Computed values

crystal	case	functional	remark	result
the reaction NH2NH* → NH2N* + H* on Ir(211)	-	r2SCAN+rVV10//rev-vdW-DF2	not checked against measurements	ΔE<sub>rxn</sub> (species adsorbed separately) -0.37 eV
Al(CH<sub>3</sub>CH(CH<sub>2</sub>)CH<sub>3</sub>)2* → Al(CH<sub>3</sub>CH(CH<sub>2</sub>)CH<sub>3</sub>)* + CH<sub>3</sub>CH(CH<sub>2</sub>)CH<sub>3</sub>* on the Al/Ir-terminated IrAl(110) surface	-	RPBE//rev-vdW-DF2	this method puts whole depositions too far uphill	ΔE<sub>rxn</sub> (species adsorbed separately) -0.71 eV
HI(ads) + O(ads) → OH(ads) + I(ads) on Si-terminated tetragonal WSi<sub>2</sub>(112)	-	rev-vdW-DF2	not checked against measurements; the surface itself rearranges	ΔE<sub>rxn</sub> (species adsorbed separately) -1.73 eV
the reaction CCCCC* → CCC* + C2* on Ru(10-15)	-	r2SCAN+rVV10//rev-vdW-DF2	not checked against measurements	ΔE<sub>rxn</sub> (species adsorbed separately) -0.93 eV
the reaction HI* → H* + I* on Mo(110)	-	r2SCAN+rVV10//rev-vdW-DF2	not checked against measurements	ΔE<sub>rxn</sub> (species adsorbed separately) -2.66 eV
PO_ads → O_ads + P_ads on Al<sub>3</sub>Sc(111), Al/Sc-terminated	-	RPBE//rev-vdW-DF2	not checked against measurements	ΔE<sub>rxn</sub> (species adsorbed separately) -1.98 eV
amorphous Si3N4	reaction Si-N + HF → Si-F + H-N of one molecule with one Si-N bond, at one 1.78 Å bond picked for a low transition state, with the attacked Si bonded to 4 N, and the leaving N to 3 Si at angles of 116° and 125° to the bond	rev-vdW-DF2 on r2SCAN+rVV10 geometries	the same calculation in r2SCAN+rVV10 missed its lab check on reaction energies; a learned potential made the glass; the attacked bond doesn't fully break	reaction energy relative to the gas-phase molecule and the pristine glass (negative = exothermic) -0.19 eV
hydrogen-terminated silicon (110) with one Si-H bond per top-layer atom	etch step (*Si)(*SiH)SiCl2 → the surface without it + SiCl2(g) (SiCl2 leaving; once the site has reacted with 1 HCl), 1.25 nm² supercell	HSE06-D3(BJ)//r2SCAN+rVV10 with a ωB97M-V cluster correction	r2SCAN+rVV10 missed its lab check on desorption	reaction energy E<sub>rxn</sub> with the separated products as the final state 1.38 eV; energy required to desorb the volatile reaction product 0.38 eV